Simulation summary

Within SOGGA, a (010) film of Sc3Sb2Te (about 12 Å thick ({110} on the underlying cubic axes), with Bi for the outermost Sb) is found to have a calculated E_g of 0.00 eV.

Within HSE06 hybrid DFT, a neutral Ga-on-Sb antisite in InGaPSb (space group I212121) (32-atom cell) is found to have a calculated width of the largest electronic gap close to E_F of 0.533 eV and a calculated energy separation between the highest filled and lowest empty states of 0.000 eV.

AuCu2SiS4 (space group I-42m, tetragonal) was studied in r²SCAN-L (remark: doubtful: it includes the strain energy of another functional's geometry), where its formation energy from the elements equals -0.40 eV per atom.

Ni substituting for Au in Pd9Au2Ag intermetallic (space group P4/mmm, tetragonal) (1/4 substitution) was studied in DFT (PBEsol), where its average DOS within approximately ±0.4 eV of the Fermi level equals 1.287 states/eV per atom, its spin polarisation in the vicinity of the Fermi level equals -12.40 % and its highest spin moment of any atom equals 0.883 Bohr magnetons.

Within HSE06 hybrid DFT, the (1 0 0) surface plane of silver zinc aluminum selenide AgZn2AlSe4 (space group I-42m, tetragonal) (8.6 Å thick film) is found to have an electron affinity (EA) of 4.28 eV.

The (0 1 0) surface plane of niobium vanadium selenide Nb2VSe4 (space group C2/m, monoclinic) (6.9 Å thick film) was studied in HSE06 hybrid DFT (remark: not the ground state; doubtful), where its electron affinity (EA) equals 4.56 eV.

Within DFT (PBEsol), the (1 1 0) surface plane of LaYAgCu intermetallic (space group P4mm, tetragonal) (10.0 Å thick film) is found to have an average DOS within approximately ±0.2 eV of the Fermi level of 0.933 states/eV per atom.

Within rVV10, Se substituting for S (site 2 of 4) in HfZr3S8 (space group P2/m) (1 in 24) is found to have a calculated width of the largest electronic gap close to E_F of 0.804 eV and a calculated energy separation between the highest filled and lowest empty states of 0.804 eV.